DFT results

Task: estimate the HSE06 hybrid DFT result for a C dopant on an O site paired with a Mg dopant on a Ga site in beta-gallia (C2/m, no. 12) (charge +2, spin 1/2, on the O site with 3 Ga at a mean 1.91 Å and the Ga site with 6 O at a mean 2.00 Å, about C1 symmetry, nucleus: Mg with 5 O at 1.95 to 2.11 Å, part of the defect, 3.64 Å from the atom with the most spin) (remark: the isotropic part lacks core polarization).
Answer: principal ²⁵Mg hyperfine value (smallest in size) 0.10 MHz, principal ²⁵Mg hyperfine value (middle in size) 0.11 MHz and principal ²⁵Mg hyperfine value (largest in size) -0.30 MHz

Task: estimate the HSE06 hybrid DFT result for a Mg dopant on a Hf site paired with a Nb dopant on a Hf site in monoclinic hafnium dioxide (charge 0, spin 1/2, about C1 symmetry, nucleus: Mg with 6 O at 2.10 to 2.23 Å, part of the defect, 2.17 Å from the atom with the most spin) (remark: this charge is never the stable one; the isotropic part lacks core polarization).
Answer: principal ²⁵Mg hyperfine value (smallest in size) 1.60 MHz, principal ²⁵Mg hyperfine value (middle in size) 2.38 MHz and principal ²⁵Mg hyperfine value (largest in size) 2.39 MHz

Task: estimate the HSE06 hybrid DFT result for a Ga dopant on an Al site paired with a Mg dopant on an Al site in alpha-aluminium oxide (R-3c, no. 167) (charge +2, spin 3/2, about C1 symmetry, nucleus: Mg with 6 O at 1.89 to 2.22 Å, part of the defect, 3.25 Å from the atom with the most spin) (remark: the isotropic part lacks core polarization).
Answer: principal ²⁵Mg hyperfine value (smallest in size) -0.10 MHz, principal ²⁵Mg hyperfine value (middle in size) 0.12 MHz and principal ²⁵Mg hyperfine value (largest in size) 0.12 MHz

Task: estimate the HSE06 hybrid DFT result for a Mg dopant on a Si site paired with the C self-interstitial in 4H-silicon carbide (4H polytype, charge -1, spin 1/2, on the quasi-cubic site of Si, about Cs symmetry, nucleus: Mg with 5 C at 2.05 to 2.22 Å, part of the defect, 2.22 Å from the atom with the most spin) (remark: the isotropic part lacks core polarization).
Answer: principal ²⁵Mg hyperfine value (smallest in size) 0.77 MHz, principal ²⁵Mg hyperfine value (middle in size) 0.86 MHz and principal ²⁵Mg hyperfine value (largest in size) 1.11 MHz

Task: estimate the HSE06 hybrid DFT result for a Ti dopant on a Mg site in MgO (magnesia) (charge +1, spin 1/2, about D4h symmetry, nucleus: Mg with 6 O at 2.08 to 2.13 Å, 3.0 Å from the atom with the most spin, mean of 4 alike) (remark: the isotropic part lacks core polarization).
Answer: principal ²⁵Mg hyperfine value (smallest in size) -0.36 MHz, principal ²⁵Mg hyperfine value (middle in size) -0.37 MHz and principal ²⁵Mg hyperfine value (largest in size) -0.85 MHz